First-principles data

1. Pt3 cluster on freestanding monolayer MoS$_2$ with one in 16 top S atoms missing, most stable configuration found, no reaction with the surface: DFT-PBEsol (remark: the same calculation in r2SCAN+rVV10 missed its lab check) formation energy per atom relative to the bulk metal 1.32 eV
2. Cu_6/SiO$_2$(101) (α-cristobalite, 2.4 OSiMe3 nm⁻², 2.4 OH nm⁻²), most stable configuration found, no reaction with the surface: DFT-PBEsol (remark: the same calculation in r2SCAN+rVV10 missed its lab check; may include a change of the surface itself; an atom lies within the surface) formation energy per atom relative to the bulk metal 1.67 eV, E$_b$ = (E$_{slab}$ + n E$_{atom}$ − E$_{cluster}$/slab)/n 2.41 eV, fragmentation energy into adsorbed clusters of 4 and 2 atoms 1.69 eV, fragmentation energy into adsorbed clusters of 3 and 3 atoms 3.10 eV
3. a 5-atom Cu cluster on bare α-MoO3(010), lowest form found, unreacted with the surface: r2SCAN+rVV10 (remark: this method missed its lab check; an atom lies within the surface) formation energy per atom relative to the bulk metal 1.10 eV, E$_b$ = (E$_{slab}$ + n E$_{atom}$ − E$_{cluster}$/slab)/n 3.04 eV, fragmentation energy into adsorbed clusters of 3 and 2 atoms -0.31 eV
4. adsorbed gold cluster of 6 atoms on the clean Ti-terminated TiN(111) surface, most stable configuration found, no reaction with the surface: RPBE (remark: the same calculation in r2SCAN+rVV10 missed its lab check; a larger cell may hold a lower, longer shape; the slab's magnetism may be an artefact) formation energy per atom relative to the bulk metal -1.07 eV, E$_b$ = (E$_{slab}$ + n E$_{atom}$ − E$_{cluster}$/slab)/n 3.52 eV, fragmentation energy into adsorbed clusters of 4 and 2 atoms -0.31 eV, fragmentation energy into adsorbed clusters of 3 and 3 atoms -0.19 eV
5. cobalt cluster (n = 5) on a bare TiC(100) substrate, most stable configuration found, no reaction with the surface: r2SCAN+rVV10 (remark: this method missed its lab check; rests on an intact structure that is metastable against reacting with the surface; the reference is hcp Co, though this method puts fcc lower) formation energy per atom relative to the bulk metal 1.03 eV
6. copper cluster (n = 4) on a bare InP(110) substrate, most stable configuration found, no reaction with the surface: rev-vdW-DF2 (remark: the same calculation in r2SCAN+rVV10 missed its lab check; an atom lies within the surface; rests on an intact structure that is metastable against reacting with the surface) formation energy per atom relative to the bulk metal 0.71 eV, E$_b$ = (E$_{slab}$ + n E$_{atom}$ − E$_{cluster}$/slab)/n 2.89 eV, fragmentation energy into adsorbed clusters of 2 and 2 atoms 0.27 eV
7. Cu3 cluster on H-terminated Si(111) (one H per top Si atom), most stable configuration found, no reaction with the surface: r2SCAN+rVV10 (remark: this method missed its lab check; rests on an intact structure that is metastable against reacting with the surface) formation energy per atom relative to the bulk metal 1.81 eV, E$_b$ = (E$_{slab}$ + n E$_{atom}$ − E$_{cluster}$/slab)/n 2.33 eV
8. clean m-HfO$_2$(-111) surface with an adsorbed Mo_6 cluster, most stable configuration found, no reaction with the surface: DFT-PBEsol (remark: the same calculation in r2SCAN+rVV10 missed its lab check) formation energy per atom relative to the bulk metal 2.26 eV, E$_b$ = (E$_{slab}$ + n E$_{atom}$ − E$_{cluster}$/slab)/n 4.86 eV, fragmentation energy into adsorbed clusters of 4 and 2 atoms 3.58 eV, fragmentation energy into adsorbed clusters of 3 and 3 atoms 4.00 eV
9. a 3-atom Co cluster on Ag(111), lowest form found, unreacted with the surface: r2SCAN+rVV10 (remark: this method missed its lab check; the reference is hcp Co, though this method puts fcc lower) formation energy per atom relative to the bulk metal 1.83 eV
10. 2-atom Rh cluster on bare Si0.5Ge0.5(100), with buckled dimers (p(2×2)), best structure found, including reacted configurations: DFT-PBEsol (remark: the same calculation in r2SCAN+rVV10 missed its lab check; an atom lies within the surface; it reacts with the surface, and a lower structure may well be missing) formation energy per atom relative to the bulk metal 0.31 eV, E$_b$ = (E$_{slab}$ + n E$_{atom}$ − E$_{cluster}$/slab)/n 6.37 eV
11. a 4-atom Ta cluster on bare AlN(10-10), lowest form found, unreacted with the surface: rev-vdW-DF2 (remark: the same calculation in r2SCAN+rVV10 missed its lab check; the flat form isn't level) formation energy per atom relative to the bulk metal 2.06 eV, E$_b$ = (E$_{slab}$ + n E$_{atom}$ − E$_{cluster}$/slab)/n 6.19 eV
12. a 3-atom Pd cluster on Ru(0001), lowest form found, unreacted with the surface: r2SCAN+rVV10 (remark: this method missed its lab check; this method wrongly makes the bulk metal magnetic) formation energy per atom relative to the bulk metal 0.12 eV